Ba2Fe2O5 (P4/mmm) | r2SCAN+U (remark: without scattering by spins) | a-axis lattice thermal conductivity κ_lat at room temperature (r2SCAN+U, phonon BTE) 5.67 W m⁻¹ K⁻¹ | lattice thermal conductivity along the b axis at room temperature (BTE, r2SCAN+U) 5.67 W m⁻¹ K⁻¹ | phonon thermal conductivity in the c direction at room temperature from the BTE with r2SCAN+U force constants 3.88 W m⁻¹ K⁻¹ | maximum directional κL at room temperature from the r2SCAN+U phonon Boltzmann transport equation 5.67 W m⁻¹ K⁻¹ | r2SCAN+U BTE mean phonon thermal conductivity at room temperature neglecting phonon-isotope scattering 5.09 W m⁻¹ K⁻¹
tetragonal CuCrSbO6 (P4_2nm) | r2SCAN+U (remark: without scattering by spins) | a-axis lattice thermal conductivity κ_lat at room temperature (r2SCAN+U, phonon BTE) 13.61 W m⁻¹ K⁻¹ | lattice thermal conductivity along the b axis at room temperature (BTE, r2SCAN+U) 13.61 W m⁻¹ K⁻¹ | phonon thermal conductivity in the c direction at room temperature from the BTE with r2SCAN+U force constants 15.37 W m⁻¹ K⁻¹ | maximum directional κL at room temperature from the r2SCAN+U phonon Boltzmann transport equation 15.37 W m⁻¹ K⁻¹ | r2SCAN+U BTE mean phonon thermal conductivity at room temperature neglecting phonon-isotope scattering 14.29 W m⁻¹ K⁻¹
LiCoAsO4 (Pnma) | r2SCAN+U (remark: without scattering by spins) | a-axis lattice thermal conductivity κ_lat at room temperature (r2SCAN+U, phonon BTE) 1.69 W m⁻¹ K⁻¹ | lattice thermal conductivity along the b axis at room temperature (BTE, r2SCAN+U) 2.83 W m⁻¹ K⁻¹ | phonon thermal conductivity in the c direction at room temperature from the BTE with r2SCAN+U force constants 2.57 W m⁻¹ K⁻¹ | maximum directional κL at room temperature from the r2SCAN+U phonon Boltzmann transport equation 2.83 W m⁻¹ K⁻¹ | r2SCAN+U BTE mean phonon thermal conductivity at room temperature neglecting phonon-isotope scattering 2.37 W m⁻¹ K⁻¹
NiV2O6 (P-1) | r2SCAN+U (remark: without scattering by spins) | a-axis lattice thermal conductivity κ_lat at room temperature (r2SCAN+U, phonon BTE) 6.19 W m⁻¹ K⁻¹ | lattice thermal conductivity along the b axis at room temperature (BTE, r2SCAN+U) 5.47 W m⁻¹ K⁻¹ | phonon thermal conductivity in the c direction at room temperature from the BTE with r2SCAN+U force constants 5.88 W m⁻¹ K⁻¹ | maximum directional κL at room temperature from the r2SCAN+U phonon Boltzmann transport equation 6.80 W m⁻¹ K⁻¹ | r2SCAN+U BTE mean phonon thermal conductivity at room temperature neglecting phonon-isotope scattering 5.80 W m⁻¹ K⁻¹
MnSO4 (Cmcm) | r2SCAN+U (remark: without scattering by spins) | a-axis lattice thermal conductivity κ_lat at room temperature (r2SCAN+U, phonon BTE) 4.98 W m⁻¹ K⁻¹ | lattice thermal conductivity along the b axis at room temperature (BTE, r2SCAN+U) 3.13 W m⁻¹ K⁻¹ | phonon thermal conductivity in the c direction at room temperature from the BTE with r2SCAN+U force constants 3.62 W m⁻¹ K⁻¹ | maximum directional κL at room temperature from the r2SCAN+U phonon Boltzmann transport equation 4.98 W m⁻¹ K⁻¹ | r2SCAN+U BTE mean phonon thermal conductivity at room temperature neglecting phonon-isotope scattering 3.92 W m⁻¹ K⁻¹
cubic nickel germanate (Fd-3m) | r2SCAN+U (remark: without scattering by spins) | a-axis lattice thermal conductivity κ_lat at room temperature (r2SCAN+U, phonon BTE) 37.13 W m⁻¹ K⁻¹ | lattice thermal conductivity along the b axis at room temperature (BTE, r2SCAN+U) 37.13 W m⁻¹ K⁻¹ | phonon thermal conductivity in the c direction at room temperature from the BTE with r2SCAN+U force constants 37.13 W m⁻¹ K⁻¹ | maximum directional κL at room temperature from the r2SCAN+U phonon Boltzmann transport equation 37.13 W m⁻¹ K⁻¹ | r2SCAN+U BTE mean phonon thermal conductivity at room temperature neglecting phonon-isotope scattering 38.38 W m⁻¹ K⁻¹
trigonal Ni4Ta2O9 (P-3c1) | r2SCAN+U (remark: without scattering by spins) | a-axis lattice thermal conductivity κ_lat at room temperature (r2SCAN+U, phonon BTE) 8.19 W m⁻¹ K⁻¹ | lattice thermal conductivity along the b axis at room temperature (BTE, r2SCAN+U) 8.19 W m⁻¹ K⁻¹ | phonon thermal conductivity in the c direction at room temperature from the BTE with r2SCAN+U force constants 8.11 W m⁻¹ K⁻¹ | maximum directional κL at room temperature from the r2SCAN+U phonon Boltzmann transport equation 8.19 W m⁻¹ K⁻¹ | r2SCAN+U BTE mean phonon thermal conductivity at room temperature neglecting phonon-isotope scattering 8.24 W m⁻¹ K⁻¹
tetragonal CaCuF4 (I4/mcm) | r2SCAN+U (remark: without scattering by spins) | a-axis lattice thermal conductivity κ_lat at room temperature (r2SCAN+U, phonon BTE) 4.60 W m⁻¹ K⁻¹ | lattice thermal conductivity along the b axis at room temperature (BTE, r2SCAN+U) 4.60 W m⁻¹ K⁻¹ | phonon thermal conductivity in the c direction at room temperature from the BTE with r2SCAN+U force constants 4.98 W m⁻¹ K⁻¹ | maximum directional κL at room temperature from the r2SCAN+U phonon Boltzmann transport equation 4.98 W m⁻¹ K⁻¹ | r2SCAN+U BTE mean phonon thermal conductivity at room temperature neglecting phonon-isotope scattering 4.74 W m⁻¹ K⁻¹
double perovskite Ba2NiMoO6 (Fm-3m) | r2SCAN+U (remark: without scattering by spins) | a-axis lattice thermal conductivity κ_lat at room temperature (r2SCAN+U, phonon BTE) 6.58 W m⁻¹ K⁻¹ | lattice thermal conductivity along the b axis at room temperature (BTE, r2SCAN+U) 6.58 W m⁻¹ K⁻¹ | phonon thermal conductivity in the c direction at room temperature from the BTE with r2SCAN+U force constants 6.58 W m⁻¹ K⁻¹ | maximum directional κL at room temperature from the r2SCAN+U phonon Boltzmann transport equation 6.58 W m⁻¹ K⁻¹ | r2SCAN+U BTE mean phonon thermal conductivity at room temperature neglecting phonon-isotope scattering 6.69 W m⁻¹ K⁻¹
pyrophanite (MnTiO3) (R-3) | r2SCAN+U (remark: without scattering by spins) | a-axis lattice thermal conductivity κ_lat at room temperature (r2SCAN+U, phonon BTE) 8.68 W m⁻¹ K⁻¹ | lattice thermal conductivity along the b axis at room temperature (BTE, r2SCAN+U) 8.68 W m⁻¹ K⁻¹ | phonon thermal conductivity in the c direction at room temperature from the BTE with r2SCAN+U force constants 7.23 W m⁻¹ K⁻¹ | maximum directional κL at room temperature from the r2SCAN+U phonon Boltzmann transport equation 8.68 W m⁻¹ K⁻¹ | r2SCAN+U BTE mean phonon thermal conductivity at room temperature neglecting phonon-isotope scattering 8.21 W m⁻¹ K⁻¹
tetragonal copper chromite (I4_1/amd) | r2SCAN+U (remark: without scattering by spins) | a-axis lattice thermal conductivity κ_lat at room temperature (r2SCAN+U, phonon BTE) 7.01 W m⁻¹ K⁻¹ | lattice thermal conductivity along the b axis at room temperature (BTE, r2SCAN+U) 7.01 W m⁻¹ K⁻¹ | phonon thermal conductivity in the c direction at room temperature from the BTE with r2SCAN+U force constants 6.13 W m⁻¹ K⁻¹ | maximum directional κL at room temperature from the r2SCAN+U phonon Boltzmann transport equation 7.01 W m⁻¹ K⁻¹ | r2SCAN+U BTE mean phonon thermal conductivity at room temperature neglecting phonon-isotope scattering 6.75 W m⁻¹ K⁻¹
Na2WO4 (Fd-3m) | r2SCAN+U | a-axis lattice thermal conductivity κ_lat at room temperature (r2SCAN+U, phonon BTE) 2.41 W m⁻¹ K⁻¹ | lattice thermal conductivity along the b axis at room temperature (BTE, r2SCAN+U) 2.41 W m⁻¹ K⁻¹ | phonon thermal conductivity in the c direction at room temperature from the BTE with r2SCAN+U force constants 2.41 W m⁻¹ K⁻¹ | maximum directional κL at room temperature from the r2SCAN+U phonon Boltzmann transport equation 2.41 W m⁻¹ K⁻¹ | thermal-conductivity-weighted median phonon mean free path Λ50 at room temperature (Boltzmann transport, r2SCAN with Hubbard U) 10.7 nm | r2SCAN+U BTE mean phonon thermal conductivity at room temperature neglecting phonon-isotope scattering 2.43 W m⁻¹ K⁻¹